1. LaCH [C2/m]: DFT (r2SCAN) volume 16.3 Å3/atom